With r2SCAN+rVV10, from the Fermi surface, we obtain for Hf2Te3 (No. 194) an average plasma frequency of 1.57 eV.
With TASK, we obtain for Ag2AlBSe4 (No. 82) a computed band gap of 2.67 eV.
Calculations on Hf4ZrN5 (R3m) with PBEsol with the coupling to phonons yield a Sommerfeld coefficient of 14.07 mJ/(mol K²).
Calculations on Rh4Zn3Sb (No. 229) with r2SCAN yield a formation enthalpy of -0.50 eV/atom.
Calculations on the (112) surface of MnFe3Al4 (I4/mmm) with r2SCAN yield a surface energy of 1.86 J m-2.
With r2SCAN, we obtain for Ce4Ge5Si2 (P2/m) a formation enthalpy of -0.75 eV/atom.
With an optimally tuned hybrid with spin-orbit coupling, we obtain for AgHgCdAlS4 (No. 82) a computed band gap of 2.48 eV.
With HSE06, we obtain for ordered ZnTe0.25S0.75 (No. 160) a computed smallest valence-to-conduction band separation at the same k-point of 1.14 eV, a calculated density of 4.56 g/cc and an energy above the lowest-energy combination of other phases of 61 meV per atom.